Simulation summary

| Crystal | Symmetry | Method | Atomic volume [Å³/atom] |
|---|---|---|---|
| tetragonal Zn2Hg3Te5 | I-4m2 | Stillinger-Weber (force field) | 31 |